PrPdZn (P-62m), (10-10) surface, ending in Zn over PrPdZn by r2SCAN → work function Φ 3.74 eV
YPtIn (P-62m), (11-21) surface, ending in PtIn over Y by r2SCAN → work function Φ 4.08 eV
V₃Sn (No. 63), (0 0 1) slab, V₃Sn termination above V₃Sn by r2SCAN → work function Φ 4.49 eV
Y₄In₂O (No. 11), (1 0 -1) slab, O termination above Y by r2SCAN → work function Φ 3.48 eV
NdCu₄Al₈ (No. 139), (1 0 1) slab, half a layer of Al termination above NdCu₂Al₂ by r2SCAN → work function Φ 3.99 eV
SrVOSe2 (C2/m), (201) surface, ending in Se over SrO by r2SCAN → work function Φ 5.15 eV
Co₈Zn (No. 139), (1 1 0) slab, Co₂Zn termination above 3 Co by r2SCAN → work function Φ 4.34 eV
ordered Hf₀.₂₅Ti₀.₇₅N (No. 65), (0 1 0) slab, HfTiN₂ termination above Ti₂N₂ by r2SCAN → work function Φ 2.37 eV
Ni31Si12 (P321), (10-11) surface, ending in Ni (out of NiSi) over Si by r2SCAN → work function Φ 4.81 eV
Pr₂Ni₂Sn (No. 71), (0 1 1) slab, half a layer of Sn termination above PrNi by r2SCAN → work function Φ 3.96 eV
TiV₂C (No. 63), (1 0 0) slab, TiV₂C termination above TiV₂C by r2SCAN → work function Φ 3.51 eV
Nb5Ga (Cmmm), (001) surface, ending in 3 Nb over Nb2Ga by r2SCAN → work function Φ 4.14 eV
Nb₂Ir₂InSb (No. 122), (1 0 1) slab, NbSb termination above Ir by r2SCAN → work function Φ 4.16 eV
NiGe (No. 194), (0001) slab, half a layer of Ge termination above Ni by r2SCAN → work function Φ 4.60 eV
BaRhGe₃ (No. 107), (1 0 1) slab, half a layer of Ba termination above Ge and Rh by r2SCAN → work function Φ 2.54 eV
YScMg₂Ag₄ (No. 166), (0001) slab, Ag termination above Mg by r2SCAN → work function Φ 3.60 eV